| Compound | Symmetry | System | Functional | Result |
|---|---|---|---|---|
| AlSiAs | No. 31 | - | r²SCAN | crystallographic density Dx 3.27 g cm⁻³; energy above the lowest-energy combination of other phases 38 meV/atom; E_coh per atom 4.09 eV/atom |
| NaAg3Si2O6 | No. 29 | temperature: 300 | r2SCAN+rVV10 | maximum directional lattice thermal conductivity at 300 K from the Boltzmann transport equation with r2SCAN 1.55 W/(m K); isotopically pure average lattice thermal conductivity at 300 K (r2SCAN, BTE) 1.14 W/(m K); Γ_4ph/Γ_total of heat-carrying phonons at 300 K (r2SCAN, BTE) 13.4 %; phonon mean free path at 50% cumulative lattice thermal conductivity at 300 K (BTE, r2SCAN) 1.7 nm; lattice thermal conductivity along the a axis at 300 K from the Boltzmann transport equation with r2SCAN 0.84 W/(m K); component of the lattice thermal conductivity tensor along b at 300 K (DFT-r2SCAN, BTE) 1.55 W/(m K) |
| (100)-oriented cubic Laves phase YCo2 surface | - | - | r²SCAN | E_surf 1.55 J/m^2 |
| ordered Rb0.5K0.5AlO2 | No. 61 | - | r²SCAN | formation energy -2.80 eV/atom |
| Ca2GaON | No. 129 | spin-orbit: if heavy | phonons alone in r2SCAN, at 300 K | phonon-limited electrical resistivity at 300 K (r2SCAN, including any spin-orbit correction) 18.89 μΩ-cm; electron mean free path λ at 300 K (r2SCAN, with any SOC correction) 21.2 nm |
| Mg8Ni3Mn2O13 | P1 | - | r²SCAN | formation energy -2.38 eV/atom |
| BaCaMgWN4 | No. 2 | - | r²SCAN | formation energy -1.11 eV/atom |
| K2ZnAlAs2Cl | No. 119 | - | r2SCANh | net magnetization 0.00 Bohr magnetons per atom |